Simulation summary

formula  symmetry  system  theory  remark  result
orthorhombic osmium(IV) chloride  Cmmm, orthorhombic  Bi on the Os site (BiOs), substituted fraction x = 1/6  r2SCAN+rVV10  -  total magnetization of the cell 3 μ_B; maximum local spin moment 1.329 μ_B
La3NbO7  Cmcm  Ce substituting for La (4-fold site), 1 in 12  DFT-PBEsol  doubtful: the moment doesn't fit the electron count, so bands are partly filled on this k-mesh  total magnetization of the cell 0.823 μ_B; maximum local spin moment 0.716 μ_B
orthorhombic MgGeN2  Pna21  Mn substituting for Ge, 1 in 8  TM  -  total magnetization of the cell 2.999 μ_B; maximum local spin moment 2.593 μ_B
tetragonal Al4CuMo  P4/mmm, tetragonal  Cr on the Mo site (CrMo), substituted fraction x = 1/4  optB88-vdW  doubtful  total magnetization of the cell 2.228 μ_B
trigonal dimagnesium silicate  P-3m1, trigonal  Fe on the Si site (FeSi), substituted fraction x = 1/6  DFT-PBEsol  -  total magnetization of the cell 4 μ_B; maximum local spin moment 2.843 μ_B
monoclinic magnesium tetraphosphide  P2_1/c, monoclinic  Sn on the P site (SnP) (4-fold site), substituted fraction x = 1/32  DFT-r2SCAN  -  total magnetization of the cell 1 μ_B; maximum local spin moment 0.185 μ_B
rhombohedral zinc monoxide  R3m, rhombohedral  neutral Zn vacancy (VZn) (site 1 of 4), calculated in a cell of 32 atoms  r2SCAN+D3(BJ)-ATM  doubtful: the moment doesn't fit the electron count, so bands are partly filled on this k-mesh  total magnetization of the cell 1.756 μ_B; maximum local spin moment 0.403 μ_B
monoclinic O5Ti2V  C2/c, monoclinic  neutral O vacancy (Vac_O) (next to 2 Ti and 1 V), calculated in a cell of 32 atoms  r2SCAN+D3(BJ)  -  total magnetization of the cell 12 μ_B; maximum local spin moment 2.025 μ_B
SrBi2ZrO6  R3  Ge substituting for Bi (site 2 of 2), 1 in 8  DFT-PBEsol  -  total magnetization of the cell 1 μ_B; maximum local spin moment 0.155 μ_B
Sr2SnS3Se  Ama2  neutral H interstitial, 28-atom cell  DFT-r2SCAN  -  total magnetization of the cell 1 μ_B; maximum local spin moment 0.186 μ_B
wurtzite beryllium monoxide  P6_3mc, hexagonal  Co on the Be site (CoBe), substituted fraction x = 1/36  mBEEF  -  total magnetization of the cell 3.001 μ_B; maximum local spin moment 2.556 μ_B
monoclinic Li2Na2NpO5  Cm, monoclinic  Pb on the Na site (PbNa) (site 1 of 2), substituted fraction x = 1/8  LDA+U  -  total magnetization of the cell 5 μ_B; maximum local spin moment 1.689 μ_B
trigonal C2N3Ti2W3  P3m1, trigonal  neutral W vacancy (VW) (site 2 of 3), calculated in a cell of 40 atoms  DFT-PBEsol  doubtful  total magnetization of the cell 0.000 μ_B
TlSe-type InGaTe2  I4/mcm  Nb substituting for Ga, 1 in 8  DFT-HSE06  doubtful  total magnetization of the cell 2 μ_B
tetragonal AsBeHSr  P4/nmm, tetragonal  neutral antisite As on the Be sublattice (AsBe), calculated in a cell of 32 atoms  DFT (LDA)  doubtful  total magnetization of the cell 0.001 μ_B; maximum local spin moment 0.000 μ_B
trigonal F6KNaTi  P312, trigonal  neutral Cu at an interstitial site (Cu_i), calculated in a cell of 27 atoms  HLE16  -  total magnetization of the cell 1 μ_B; maximum local spin moment 0.541 μ_B
wurtzite magnesium telluride  P6_3mc, hexagonal  Cl on the Te site (ClTe), substituted fraction x = 1/18  mBEEF  doubtful: the moment doesn't fit the electron count, so bands are partly filled on this k-mesh  total magnetization of the cell 0.742 μ_B; maximum local spin moment 0.023 μ_B
Ac2At2Sn  -  As on the Sn site (AsSn) in a sheet, substituted fraction x = 1/7  r2SCAN+D3(BJ)-ATM  doubtful: the moment doesn't fit the electron count, so bands are partly filled on this k-mesh  total magnetization of the cell 0.500 μ_B; maximum local spin moment 0.014 μ_B
RbAmCO5  P63/mmc  Hf substituting for Am, 1 in 6  DFT-PBEsol  -  total magnetization of the cell 19 μ_B; maximum local spin moment 3.214 μ_B
tetragonal NpSi3  P4/mmm, tetragonal  Hf on the Np site (HfNp), substituted fraction x = 1/8  GAM  doubtful  total magnetization of the cell 3.366 μ_B
chalcopyrite copper thiogallate  -  Pd on the Cu site (PdCu), substituted fraction x = 1/8  DFT-r2SCAN  -  total magnetization of the cell 1 μ_B; maximum local spin moment 0.420 μ_B
monoclinic BeCdS4Zn2  Cm, monoclinic  P on the S site (PS) (site 1 of 8), substituted fraction x = 1/16  DFT-r2SCAN  doubtful: the moment doesn't fit the electron count, so bands are partly filled on this k-mesh  total magnetization of the cell 0.778 μ_B; maximum local spin moment 0.269 μ_B
trigonal I6Mg2V  P-31m, trigonal  neutral F at an interstitial site (F_i), calculated in a cell of 27 atoms  DFT (LDA)  -  total magnetization of the cell 8 μ_B; maximum local spin moment 2.873 μ_B
cubic AlFe2Ga  Fm-3m, cubic  neutral Ga vacancy (VGa), calculated in a cell of 32 atoms  DFT-PBEsol  doubtful  total magnetization of the cell 12.47 μ_B